First-principles data

Compound; Case; Method; Remark; Result
a-Si3N4 with 4.3 NH2/nm² and 4.3 NH/nm²; "reaction N-H* + HfCl4 → N-HfCl3* + HCl at a full inhibitor layer of butanoic acid (bound by nPrCOOH + NH2* → C4H7O2* + NH3; 4.3 per nm²), 10 Pa gas pressure, 1.16 nm² cell"; transition-state theory on optB88-vdW//r²SCAN+rVV10; "not checked against measurements; from a constrained structure, not a true saddle; its edge-sharing tetrahedra may be unusually reactive; one patch of a glass that a learned potential made; the slab has a lower form; the true top may be higher; with estimated vibrations"; "Arrhenius activation energy of the reaction from the adsorbed state at 250 °C 1.42 eV; common logarithm of the forward reaction rate coefficient (per second, from the adsorbed state) at 250 °C -0.6; log10 of the reaction probability at 250 °C -8.2"
amorphous SiO2 with 4.1 OH per nm²; "reaction O-H* + Mo(NtBu)2(NMe2)2 → O-Mo(NtBu)2(NMe2)* + HNMe2 (Mo(NtBu)2(NMe2)2 = bis(tert-butylimido)bis(dimethylamido)molybdenum) at a full inhibitor layer of bis(dimethylamino)dimethylsilane (bound by SiMe2(NMe2)2 + H* → SiC4H12N* + C2H7N; 2.1 per nm²), less one molecule per cell,, 1.45 nm² cell, gas at 10 Pa"; transition-state theory on ωB97M-V//r²SCAN+rVV10; "not checked against measurements; from a constrained structure, not a true saddle; one patch of a glass that a learned potential made; the reference layer relaxed to a lower form; the slab has a lower form; with estimated vibrations"; "Arrhenius activation energy of the reaction from the adsorbed state at 250 °C 0.30 eV; common logarithm of the forward reaction rate coefficient (per second, from the adsorbed state) at 250 °C 4.9; log k_b (base 10, backward reaction, s⁻¹) at 250 °C 3.7; log10 of the reaction probability at 250 °C -6.3"
bare W(110); reaction benzotriazole → C6H5N3* (with its ring open), 1.13 nm² cell, gas at 10 Pa; transition-state theory on r²SCAN+rVV10; this method missed its lab check on sticking probabilities; "Arrhenius activation energy of the reaction from the adsorbed state at 250 °C 0.10 eV; log₁₀ of the Arrhenius prefactor for the surface reaction starting from the adsorbed state, in s⁻¹, at 250 °C 13.3; common logarithm of the forward reaction rate coefficient (per second, from the adsorbed state) at 250 °C 12.3; log k_b (base 10, backward reaction, s⁻¹) at 250 °C 2.0; log10 of the reaction probability at 250 °C 0.0"
bare Ru(0001); reaction HfCl4 → HfCl3* + Cl*, 1.01 nm² cell, gas at 10 Pa; transition-state theory on rev-vdW-DF2//r²SCAN+rVV10; "this method missed its lab check on sticking probabilities; the saddle may be that of another motion"; "Arrhenius activation energy of the reaction from the adsorbed state at 250 °C 0.08 eV; common logarithm of the forward reaction rate coefficient (per second, from the adsorbed state) at 250 °C 11.9; log k_b (base 10, backward reaction, s⁻¹) at 250 °C 11.7; log10 of the forward rate per site in s⁻¹ at 250 °C, ignoring the reverse reaction 4.1"